Simulation summary

When Rb2LiVI6 in C2/m is calculated with r²SCAN+U+rVV10, the average QTAIM atomic volume of Rb is 30.2 Å³, the average QTAIM atomic volume of Li is 4.2 Å³, the average QTAIM atomic volume of V is 11.7 Å³ and the average QTAIM atomic volume of I is 48.6 Å³. We ran r²SCAN+U on Na6CrCl8 in I4/mmm and found that its in-plane (ab) hole effective mass is 13 mₑ and its c-axis hole mass m_h,c is 6.0 mₑ. We ran r²SCAN with spin–orbit coupling on Rb2CuAuO4 in Amm2 and found that its hole-band spin splitting is 1 meV and its spin-orbit-induced spin splitting in the conduction band is 0.00 meV. When La2CoF8 in C2/m is calculated with r²SCAN+U, the first-neighbor distance r(Co–F) is 1.95 Å and the first-neighbor distance r(La–F) is 2.26 Å. We ran r²SCAN+rVV10 on K3CeSc3Se8 in R-3m and found that its V_zz at the Sc nucleus is 0.37 ×10²¹ V/m², its electric field gradient asymmetry η at the scandium nucleus is 0.88, its absolute value of eQV_zz/h at the scandium nucleus is 1.94 MHz and its highest zero-field quadrupole resonance frequency of the Sc nuclei is 0.382 MHz. When Ni2InTe3 in P-3m1 is calculated with r²SCAN+rVV10, the calculated band gap is 0.0 eV. We ran r²SCAN+U on Li2FeV(P2O7)2 in P1 and found that its Fe local moment is 4.05 μ_B and its V local moment is -1.55 μ_B. When SrCaY2S4 in P2/m is calculated with DFT (r2SCAN), the shear elastic modulus is 49.8 GPa, the modulus of elasticity is 123 GPa, the Poisson's ratio (μ) is 0.23, the ρ is 3.94 g cm⁻³, the bulk modulus is 76.1 GPa and the universal anisotropy index (5G_V/G_R + K_V/K_R − 6) is 0.87.